Simulation summary

crystal	symmetry	system	theory	remark	result
Hg4Y2Ba	No. 71	-	r²SCAN+SOC	-	near-Fermi-level density of states (DOS, window half-width ≈ 0.2 eV) 0.645 states/eV per atom
Pt2NpGe2	No. 139	-	optB86b-vdW	not the ground state	near-Fermi-level density of states (DOS, window half-width ≈ 0.2 eV) 1.577 states/eV per atom; spin polarization around the Fermi energy 45.24 %; maximum local spin moment 3.694 Bohr magnetons
GeBi2Se2Te2	No. 166	under 4 GPa	r²SCAN+rVV10	-	near-Fermi-level density of states (DOS, window half-width ≈ 0.2 eV) 0.399 states/eV per atom
FeMnNbZr	No. 216	-	SG4	-	near-Fermi-level density of states (DOS, window half-width ≈ 0.2 eV) 0.497 states/eV per atom; Fermi-surface average of vF 2.733 10⁵ m/s; Hill-averaged shear modulus GH 77.22 GPa; Hill Young's modulus EH 205.5 GPa; elastic tensor component C11 382.1 GPa; elastic tensor component C12 112.5 GPa
GaIn3As3P	No. 123	-1.2% (001) biaxial strain	DFT-HSE06	-	near-Fermi-level density of states (DOS, window half-width ≈ 0.2 eV) 0.395 states/eV per atom
AgTmS2	R-3m	on the lattice of KTmS2	LDA (VWN)	-	near-Fermi-level density of states (DOS, window half-width ≈ 0.2 eV) 3.773 states/eV per atom; Fermi-surface average of vF 0.421 10⁵ m/s; spin polarization around the Fermi energy -90.22 %; maximum local spin moment 1.564 Bohr magnetons
Au5La	No. 216	-	DFT-PBEsol	-	near-Fermi-level density of states (DOS, window half-width ≈ 0.2 eV) 0.494 states/eV per atom; Hill-averaged shear modulus GH 30.51 GPa; Hill Young's modulus EH 85.08 GPa; elastic tensor component C11 173.1 GPa; elastic tensor component C12 114.8 GPa; elastic tensor component C44 31.47 GPa
AgSc2	No. 139	-	DFT (LDA)	-	near-Fermi-level density of states (DOS, window half-width ≈ 0.2 eV) 1.935 states/eV per atom; Fermi-surface average of vF 1.916 10⁵ m/s
Nb4Ir3Pt	P2/m	at 5 GPa	DFT-r2SCAN	-	near-Fermi-level density of states (DOS, window half-width ≈ 0.2 eV) 0.751 states/eV per atom
IrFeYSi2	No. 119	-1% (001) biaxial strain	DFT-HSE06	-	near-Fermi-level density of states (DOS, window half-width ≈ 0.2 eV) 0.286 states/eV per atom; elastic strain energy 3.556 meV/atom; avg. in-plane stress (+ = tension) -3.723 GPa
Cd2Mn	No. 123	-	TM	not the ground state	near-Fermi-level density of states (DOS, window half-width ≈ 0.2 eV) 0.591 states/eV per atom; Fermi-surface average of vF 5.963 10⁵ m/s; spin polarization around the Fermi energy -40.89 %; maximum local spin moment 3.545 Bohr magnetons
Fe2Pd3Co4	No. 12	-	DFT-HSE06	-	near-Fermi-level density of states (DOS, window half-width ≈ 0.2 eV) 0.324 states/eV per atom; spin polarization around the Fermi energy -37.22 %; maximum local spin moment 3.348 Bohr magnetons